First-principles data

| crystal | symmetry | case | theory | result | lab value |
|---|---|---|---|---|---|
| MnFeB (manganese iron boride) | P4/mbm, tetragonal | - | r²SCAN | density 7.04 g/cm³; energy above competing phases 83 meV/atom; cohesive energy 4.92 eV/atom; states at Fermi level 0.49 per eV per atom | - |
| NiSnSb2S6 | P-31m | - | r2SCAN+rVV10 | density 4.62 g/cm³; energy above competing phases 139 meV/atom; cohesive energy 3.52 eV/atom; states at Fermi level 0.02 per eV per atom | - |
| pseudolyonsite (Cu₃V₂O₈) | - | - | r2SCAN+U | largest altermagnetic splitting 0.19 eV; mean altermagnetic splitting 0.031 eV; lead of the best altermagnetic order over the best other 0.2 meV per magnetic atom | - |
| Nb₂CoC₂ (niobium cobalt carbide) | I4/mmm, tetragonal | - | r²SCAN | bulk modulus 243 GPa | - |
| NbCrP₃ (niobium chromium phosphide) | Cmc2₁, orthorhombic | - | r2SCAN+rVV10 | density 5.37 g/cm³; energy above competing phases 103 meV/atom; cohesive energy 4.85 eV/atom; states at Fermi level 0.29 per eV per atom | - |
| LiBr (lithium bromide) | P6₃/mmc, hexagonal | - | the relaxation of a second structure type (r2SCAN+rVV10) | calculated change of the functional's gap to the rock-salt form 0.03 eV; change of volume to the rock-salt form 0.30 % | - |
| AlHfO₂(BO₃) | P1̄, triclinic | - | r²SCAN | volume 10 Å³/atom | - |
| TaVI6 | Fdd2 | - | r²SCAN | density 5.09 g/cm³; energy above competing phases 40 meV/atom; cohesive energy 3.15 eV/atom | - |
| NiFe₂O₄ (nickel iron oxide) | C2/m, monoclinic | - | r2SCAN+U | formation energy -1.5 eV/atom | NiFe2O4 (Fd-3m): formation enthalpy -1081.1 kJ/mol |
| CaCr2O4 | Pnma | - | r2SCAN+U | shear modulus 115 GPa; Young's modulus 288 GPa | - |
| GaC3N5 | P1 | - | r2SCAN+rVV10 | volume 16 Å³/atom | - |
| TiSnAs₂ (titanium tin arsenide) | P3̄m1, trigonal | no spin | r2SCAN+rVV10 | volume 20 Å³/atom | - |
| ordered Rb₄CI₁.₅Br₁.₅ | R3̄m, rhombohedral | - | HSE06 | calculated band gap 3.3 eV | - |
| La₃MoAs₅ (lanthanum molybdenum arsenide) | Pnma, orthorhombic | - | r2SCAN+rVV10 | calculated band gap 0.1 eV | - |
| Mg₇B (magnesium boride) | P3̄m1, trigonal | - | r²SCAN | formation energy 0.0 eV/atom | - |
| Ti₂SeS₂ | C2/c, monoclinic | - | HSE06+D3 | calculated band gap 0.8 eV | - |
| AlGeBi | I4₁md, tetragonal | - | r2SCAN+rVV10 | density 5.91 g/cm³; energy above competing phases 99 meV/atom; cohesive energy 3.35 eV/atom; states at Fermi level 0.04 per eV per atom | - |
| Ca2Nd2Sn2O | I4/mmm | - | PBEsol | volume 27 Å³/atom | - |
| Ca₅CAs₂ | P2₁/c, monoclinic | - | r²SCAN | largest atomic moment 0.12 μB | - |
| Tl2NiGeO4 | P-1 | - | r2SCAN+U | largest atomic moment 1.66 μB; magnetisation 0.00 T; lead of parallel spins over the best other order -3.5 meV per magnetic atom | - |
| intermetallic CaPdSn | Pnma, orthorhombic | (210) face | r²SCAN | surface energy 0.9 J/m2 | - |
| Co2Ni2PdAs | Cmcm | - | PBEsol | shear modulus 58 GPa; Young's modulus 158 GPa | - |
| Rh₃PtIn₂Sb₂ (rhodium platinum indium antimonide) | Pm, monoclinic | - | r2SCAN+rVV10 | magnetic moment 0.0 μB/atom | - |
| Mg15Ni7Al8O15 | P4/mmm | - | PBEsol | magnetic moment 0.0 μB/atom | - |